Simulation summary

## Tl2CrPaSe4 (space group P2/m)
HSE06 results
calculated energy band gap: 0.15 eV

## PdYAs (space group #194)
r2SCAN results
calculated energy band gap: 0.00 eV